Simulation summary

Crystal & Space group & Functional & Transverse speed of sound in a polycrystal [km/s] & Elastic Debye temperature [K] \\
\hline
W2Ru2CuNi3 & Fmmm & r2SCAN & 2.932 & 419.4 \\
ordered SrNiSn$_{0.5}$Si$_{0.25}$Ge$_{1.25}$ & Cm, monoclinic & SevenNet-0 (machine-learned potential) & 1.779 & 215.7 \\
ordered Mg$_{0.5}$Hg$_{0.5}$S & Pna2$_1$, orthorhombic & PBEsol & 1.806 & 210.5 \\
ordered Y$_3$Ag$_2$Al$_{0.5}$Ga$_{0.5}$ & C2/m, monoclinic & r2SCAN & 2.194 & 254.5 \\
Ni$_3$Pt$_5$Si$_4$ & I$\bar{4}$2m, tetragonal & r2SCAN & 1.992 & 276.5 \\
Zr$_4$Pd$_4$In$_2$BiSb & I$\bar{4}$, tetragonal & PET-OMAD-S (machine-learned potential) & 2.388 & 287.4 \\
ordered Mg$_2$Si$_{0.75}$Ge$_{0.25}$ & Pm$\bar{3}$m, cubic & PBEsol & 4.375 & 519.3 \\
Ti4Ni2Al5 & P2/m & PBEsol & 4.149 & 554.1 \\
ordered Na$_{0.5}$Li$_{0.5}$MnCl$_3$ & R3, rhombohedral & SevenNet-0 (machine-learned potential) & 1.908 & 224.6 \\
Y$_3$ScBiTe$_3$ & Amm2, orthorhombic & r2SCAN & 2.183 & 236.2 \\
K3AgAu2As2 & C2/m & r2SCAN & 1.383 & 152.4 \\
Fe$_2$Pt$_2$Cu$_5$Ni & Pm, monoclinic & MACE-MPA-0 (machine-learned potential) & 2.324 & 330.1 \\
MgZn5STe2Se3 & Pm & SevenNet-l3i5+D3(BJ) (machine-learned potential) & 1.847 & 213.4 \\
Sc$_3$Hf$_2$ZrRu$_3$Ir$_3$ & Imm2, orthorhombic & r2SCAN & 2.810 & 364.2 \\
Pt$_4$Ni$_3$Ga & I4/mmm, tetragonal & PBEsol & 2.367 & 334.7 \\
CaZnAs & C2/m, monoclinic & PBEsol & 2.441 & 289.3 \\